DFT results

At the r2SCAN, for the best-conducting or the mean polarisation level, hexagonal MoFeP2 (P6_3/mmc, No. 194) shows an energy of the lowest plasmon for the best-conducting or the mean polarisation of 22.76 eV. At the PBEsol, for the best-conducting or the mean polarisation level, tetragonal Ca3MgPd2Cd4 (P4/mbm, No. 127) (wavelength: 633, thickness: 10) shows an energy of the lowest plasmon for the best-conducting or the mean polarisation of 8.18 eV. At the r2SCAN, for the best-conducting or the mean polarisation level, VWP2 (P63/mmc) shows an energy of the lowest plasmon for the best-conducting or the mean polarisation of 22.66 eV. At the r2SCAN, for the best-conducting or the mean polarisation level, CaGaSn (Pnma) (remark: above a zero of ε1 at 0.72 eV that is too damped to count) shows an energy of the lowest plasmon for the best-conducting or the mean polarisation of 12.86 eV. At the r2SCAN, for the best-conducting or the mean polarisation level, orthorhombic NbPtSi (Pnma, No. 62) shows an energy of the lowest plasmon for the best-conducting or the mean polarisation of 21.65 eV. According to PBEsol, for the best-conducting or the mean polarisation, LiZnIn (P-6m2) (wavelength: 300, thickness: 10) has an energy of the lowest plasmon for the best-conducting or the mean polarisation of 11.15 eV. According to r2SCAN, for the best-conducting or the mean polarisation, rhombohedral Mg2AuAl3 (R-3m, No. 166) has an energy of the lowest plasmon for the best-conducting or the mean polarisation of 14.42 eV. At the r2SCAN, for the best-conducting or the mean polarisation level, Cs2Ag2Cl (P4/mmm) shows an energy of the lowest plasmon for the best-conducting or the mean polarisation of 2.97 eV. According to r2SCAN, for the best-conducting or the mean polarisation, orthorhombic LuIrGe (Pnma, No. 62) has an energy of the lowest plasmon for the best-conducting or the mean polarisation of 18.40 eV. At the PBEsol, for the best-conducting or the mean polarisation level, NaBaSb6 (Fm-3m) (wavelength: 633, thickness: 10) shows an energy of the lowest plasmon for the best-conducting or the mean polarisation of 14.27 eV. According to r2SCAN, for the best-conducting or the mean polarisation, Heusler Pd2TiSn (Fm-3m) (remark: above a zero of ε1 at 0.67 eV that is too damped to count) has an energy of the lowest plasmon for the best-conducting or the mean polarisation of 13.27 eV. According to r2SCAN, for the best-conducting or the mean polarisation, orthorhombic RhTe2 (rhodium ditelluride) (Pnnm, No. 58) has an energy of the lowest plasmon for the best-conducting or the mean polarisation of 18.57 eV. At the r2SCAN, for the best-conducting or the mean polarisation level, cubic ordered Cs0.5Rb0.5Sn2 (F-43m, No. 216) (remark: above a zero of ε1 at 4.08 eV that is too damped to count) shows an energy of the lowest plasmon for the best-conducting or the mean polarisation of 10.78 eV. At the r2SCAN, for the best-conducting or the mean polarisation level, cubic antiperovskite Sr3PbN shows an energy of the lowest plasmon for the best-conducting or the mean polarisation of 1.63 eV. At the r2SCAN+rVV10, for the best-conducting or the mean polarisation level, rhombohedral RbSc4Se5 (R3m, No. 160) shows an energy of the lowest plasmon for the best-conducting or the mean polarisation of 1.82 eV. According to r2SCAN, for the best-conducting or the mean polarisation, SrGaSi (P-6m2) (remark: above a zero of ε1 at 1.33 eV that is too damped to count) has an energy of the lowest plasmon for the best-conducting or the mean polarisation of 12.80 eV.